Computed values

[DFT (PBEsol)] AgIn [P4/mmm, no. 123], +0.5% biaxial strain in the (100) plane: density of states within about 0.2 eV of the Fermi level = 0.331 states/eV per atom, mean Fermi velocity = 11.84 10⁵ m/s, energy relative to the unstrained cell = 0.269 meV/atom, mean in-plane stress, positive in tension = 0.089 GPa